Task: estimate the r2SCAN result for an Agᵢ center in rutile TiO₂ (remark: the spin is unsure; a lower state may be missing).
Answer: N_unpaired (q = +3) 0.0

Q: What does HSE06 give for Ti on Hf's site in HfZrO4 [Pc] (polar orthorhombic phase, Hf and Zr in alternate (001) planes, charge -2, spin 1, about C1 symmetry, nucleus: Zr with 7 O at 2.05 to 2.34 Å, 3.38 Å from the atom with the most spin) (remark: hardly checked against measurements for such a metal; the isotropic part lacks core polarization)?
A: The ⁹¹Zr anisotropic hyperfine coupling constant b (A∥ = a + 2b) is -0.21 MHz.

Task: estimate the PBE0-D3(BJ) result for the gas-phase reaction Cr(vtms)(CO)5 → Cr(CO)5 + SiMe3(vinyl) (vtms: vinyltrimethylsilane).
Answer: d_min(Cr-C) to the leaving ligand in the reactant 2.297 Å, max. Cr-C bond length, leaving ligand in reactant 2.333 Å, sum of Wiberg-Mayer bond orders to the leaving ligand 0.55, Σq_Bader over the atoms of the leaving ligand, reactant state -0.01 e and unrelaxed electronic dissociation energy 160 kJ mol⁻¹

Q: What does B2GP-PLYP-D3(BJ)//ωB97X-D3(BJ) give for the reaction PHF₂(g) + e⁻ → PF₂⁺(g) + H⁻(g) + e⁻ (remark: not checked against measurements)?
A: The 0 K thermochemical threshold energy is 11.42 eV.